Simulation summary

Compound & Space group & Case & Functional & Result & observed \\
\hline
Li$_{2}$HCl & R-3m & (11-20) surface, thickness t = 8.3 Å & HSE06@PBE & ionization potential 6.02 eV & - \\
zincblende BP & - & (110) surface, thickness t = 12.8 Å & DFT-PBEsol & computed E$_{gap}$ 0.31 eV & bulk BP (F-43m): band gap 2.0 eV (298 K) \\